DFT results

At the EV93 level, GaPO2S2 in #1 shows a mean electron effective mass of 0.97 electron masses. At the vdW-DF level, Ca4AsS2Cl in #139 (remark: doubtful) shows a mean electron effective mass of 0.47 electron masses. According to AM05, CaBaGeS4 in #11 has a mean electron effective mass of 0.83 electron masses. According to MVS, ZnPtNbLi in #216 has a mean electron effective mass of 0.22 electron masses. At the DFT (LDA) level, InIrZrMg in #216 shows a mean electron effective mass of 1.06 electron masses. At the DFT (LDA) level, TlAg2NaCl6 in #146 shows a mean electron effective mass of 0.41 electron masses. According to DFT (LDA), YCuSe2 in C2/m has a mean electron effective mass of 0.62 electron masses. According to DFT-PBEsol, PdAs2 (palladium diarsenide) in #15 has a mean electron effective mass of 0.21 electron masses.